Calculations on an orthorhombic MgMoB4(112) slab (Immm, #71) (sites: 1) with RPA, on RPBE's structures yield a N adsorption energy (RPA) of -0.80 eV.